Compound & Space group & Theory & H Bader charge [e] \\
\hline
tetragonal PdNa2H4 & I4/mmm & r2SCAN & -0.39 \\
orthorhombic Pd3Na2H8 & Cmmm & r2SCAN & -0.23 \\
tetragonal CdCs3H5 & I4/mcm & r2SCAN & -0.57 \\
Cs2RuH6Te & P-3m1 & r2SCAN & -0.16 \\